Simulation summary

- HfMo3C4 in Cmmm, on the lattice of HfTa3C4: HSE06 DOS near E_F (about ±0.2 eV) 0.456 states/eV per atom
- Ta2VCo3 in R-3m: HSE06 DOS near E_F (about ±0.4 eV) 0.600 states/eV per atom, VRH shear modulus G 127.8 GPa, isotropic Young's modulus in the Voigt–Reuss–Hill (VRH) scheme 329.9 GPa, C11 468.9 GPa, C12 133.8 GPa, C13 167.1 GPa